Simulation summary

Q: What does DFT-r2SCAN give for cubic lithium silver germanide LiAg2Ge (Fm-3m, no. 225)?
A: The interband ε2 averaged over 800–2500 nm is 20.

Task: estimate the DFT-HSE06 result for hexagonal Mo3Te2Se4 (P-6m2, no. 187).
Answer: calculated band gap 0.88 eV

Task: estimate the r2SCAN+rVV10 result for rhombohedral barium zirconium sulfide BaZr4S8 (R-3m, no. 166).
Answer: enthalpy of formation -1.95 eV/atom

Q: What does DFT-r2SCAN give for rhombohedral ScAg2Ga2 intermetallic (R-3m, no. 166)?
A: The ε2^inter(3 eV) is 15 and the ε2^inter(5 eV) is 6.4.

Task: estimate the DFT-r2SCAN result for monoclinic iron vanadium sulfide Fe2VS4 (Cm, no. 8).
Answer: energy above the ground-state hull 47 meV atom⁻¹, E_coh 4.45 eV/atom and crystallographic density Dx 4.17 g/cm3

Task: estimate the DFT-r2SCAN result for tetragonal nickel aluminum silicide Ni6AlSi (P4/mmm, no. 123).
Answer: C11 303 GPa, C12 147 GPa, C13 200 GPa, C33 260 GPa, C44 142 GPa and C66 103 GPa

Task: estimate the DFT-r2SCAN result for MnAg3Zn4 (P4/mmm).
Answer: distance between the nearest manganese and zinc atoms 2.68 Å and distance between the nearest silver and zinc atoms 2.75 Å

Task: estimate the DFT-r2SCAN result for monoclinic Sc4Ni3Cu2 intermetallic (C2/m, no. 12).
Answer: dNN(Ni–Ni) 2.34 Å, distance between the nearest scandium and nickel atoms 2.50 Å and distance between the nearest nickel and copper atoms 2.54 Å

Q: What does DFT-r2SCAN give for Ti2BiS (R-3m)?
A: The spectral reflectance R(λ) at 450 nm is 53 %, the spectral reflectance R(λ) at 550 nm is 51 %, the spectral reflectance R(λ) at 633 nm is 56 % and the spectral reflectance R(λ) at 650 nm is 57 %.

Task: estimate the r2SCAN+rVV10 result for rhombohedral strontium rhodium germanide Sr2RhGe (R3m, no. 160).
Answer: ε2^inter(3 eV) 4.3 and ε2^inter(5 eV) 2.9

Task: estimate the r2SCAN+U result for cubic lithium lanthanum copper fluoride Li4LaCu3F12 (Im-3, no. 204).
Answer: mean net atomic charge of Li from Bader analysis 0.91 e, mean net atomic charge of La from Bader analysis 2.37 e, mean net atomic charge of Cu from Bader analysis 1.22 e and mean net atomic charge of F from Bader analysis -0.81 e

Task: estimate the DFT-r2SCAN result for trigonal barium manganese plutonium oxide BaMnPuO6 (P-31c, no. 163).
Answer: V/N 15.5 Å³ per atom

Q: What does DFT-r2SCAN give for monoclinic BaGaSbO5 (C2/c, no. 15)?
A: The V/N is 14.3 Å³ per atom.

Task: estimate the r2SCAN shifted to the HSE06 gap result for monoclinic SrSc4Si5O17 (P2_1/m, no. 11).
Answer: n (E ∥ b, λ = 589 nm) 1.74, principal refractive index at 589 nm (axis inclined 25° to c) 1.76 and RI at 589 nm (vibration direction 42° from a) 1.77

Task: estimate the r2SCAN+U result for KPu2Cl7 (Cmmm).
Answer: potassium electric field gradient (Vzz) -0.68 ×10²¹ V/m², asymmetry parameter of the electric field gradient at K 0.54, K quadrupolar coupling constant CQ (absolute value) 0.988 MHz and highest nuclear quadrupole resonance frequency of potassium 0.518 MHz

Q: What does r2SCAN+rVV10 shifted to the HSE06 gap give for hexagonal Cs2RbBi intermetallic (P6_3/mmc, no. 194)?
A: The n⊥c (λ = 589 nm) is 1.64 and the index of refraction along c at a wavelength of 589 nm is 2.58.

Q: What does DFT-r2SCAN give for orthorhombic sodium cadmium titanium fluoride Na2CdTiF8 (Cmmm, no. 65)?
A: The a-axis hole effective mass is 1.1 m₀ and the effective hole mass along the crystallographic c axis is 1.6 m₀.

Q: What does DFT-r2SCAN give for orthorhombic CaZn4 intermetallic (Cmcm, no. 63)?
A: The absorption cross section per particle volume (C_abs/V) for a small sphere immersed in water, 400 to 700 nm is 20 μm²/μm³ and the absorption cross section per particle volume (C_abs/V) for a small sphere immersed in water, 700 to 1350 nm is 3.4 μm²/μm³.

Q: What does DFT-r2SCAN give for hexagonal titanium antimonide Ti5Sb3 (P6_3/mcm, no. 193)?
A: The density of states at the Fermi level with spin-orbit coupling is 0.68 per eV per atom.

Task: estimate the DFT-r2SCAN result for ruthenium-99 Mössbauer spectra of monoclinic La4RuAg intermetallic (C2/c, no. 15).
Answer: Ru Mössbauer isomer shift with respect to ruthenium metal 0.32 mm/s, Ru Mössbauer quadrupole coupling constant e²qQ -0.68 mm/s, ruthenium electric field gradient (Vzz) -8.83 ×10²¹ V/m² and asymmetry parameter of the electric field gradient at Ru 0.54

Task: estimate the r2SCAN+rVV10 result for rhombohedral Pb4Bi2Te2Se5 (R-3m, no. 166).
Answer: V/N 30.5 Å³ per atom

Q: What does DFT-r2SCAN give for Mg4AgAu2 (R-3m)?
A: The PDOS(EF) of silver 4d orbitals per eV per atom of Ag is 0.029 and the PDOS(EF) of gold 5d orbitals per eV per atom of Au is 0.032.

Q: What does r2SCAN+U give for rhombohedral Ni2GaGeO6 (R3, no. 146)?
A: The enthalpy of formation is -1.58 eV/atom.

Task: estimate the r2SCAN+U result for Ba2MnSi2O7 (C2/c).
Answer: density of states effective mass for electrons 0.46 m₀, effective density of states at the conduction band edge at 300 K 7.7e+18 cm^-3, energy distance to the next-lowest conduction band with the same spin orientation 0.92 eV, hole mass 50 m₀, density of states effective mass of holes 20 m₀ and NV (300 K) 2.2e+21 cm^-3

Task: estimate the r2SCAN+SOC result for orthorhombic MnPt2Zn2 intermetallic (Cmmm, no. 65).
Answer: MCA constant 0.99 MJ/m³ and E_MAE 0.44 meV per magnetic atom

Task: estimate the DFT-r2SCAN result for monoclinic KVO2(IO3)2 (P2_1/c, no. 14).
Answer: potassium electric field gradient (Vzz) -1.52 ×10²¹ V/m², asymmetry parameter of the electric field gradient at K 0.56, K quadrupolar coupling constant CQ (absolute value) 2.22 MHz, highest nuclear quadrupole resonance frequency of potassium 1.17 MHz, vanadium electric field gradient (Vzz) 5.27 ×10²¹ V/m² and asymmetry parameter of the electric field gradient at V 0.99

Task: estimate the DFT-r2SCAN result for tetragonal BaAgIn2Sn intermetallic (I4mm, no. 107).
Answer: Ba 5p orbital occupancy per atom 6.0, mean energy of the filled barium 5p states measured from the Fermi level -14.06 eV, Ag 4d orbital occupancy per atom 9.8, mean energy of the filled silver 4d states measured from the Fermi level -5.16 eV, In 5s orbital occupancy per atom 1.3 and mean energy of the filled indium 5s states measured from the Fermi level -5.19 eV

Task: estimate the DFT-r2SCAN result for cubic Ca3Ni4Ga4 intermetallic (I-43m, no. 217).
Answer: ε2^inter(0.5 eV) 85, ε2^inter(0.75 eV) 73, ε2^inter(1 eV) 38, ε2^inter(1.25 eV) 27, ε2^inter(1.5 eV) 18 and ε2^inter(2 eV) 14

Task: estimate the r2SCAN+U result for FePtPaO6 (P-31c).
Answer: enthalpy of formation -2.12 eV/atom

Q: What does DFT-r2SCAN give for hexagonal UAu2 intermetallic (P6/mmm, no. 191)?
A: The ε2^inter(0.5 eV) is 53, the ε2^inter(0.75 eV) is 60, the ε2^inter(1 eV) is 51, the ε2^inter(1.25 eV) is 40, the ε2^inter(1.5 eV) is 30 and the ε2^inter(2 eV) is 20.

Q: What does DFT-r2SCAN give for VNi14Al (P4/mmm)?
A: The worst-axis resistivity scaling figure of merit ρ0 × λ is 15.2 ×10⁻¹⁶ Ω m² and the transport spin polarization is 37 %.

Task: estimate the DFT-r2SCAN result for tetragonal Zn6InGa2 intermetallic (P4/mmm, no. 123).
Answer: Zn 3d orbital occupancy per atom 10, mean energy of the filled zinc 3d states measured from the Fermi level -7.85 eV, In 5s orbital occupancy per atom 1.3, mean energy of the filled indium 5s states measured from the Fermi level -4.20 eV, In 5p orbital occupancy per atom 1.6 and mean energy of the filled indium 5p states measured from the Fermi level -4.62 eV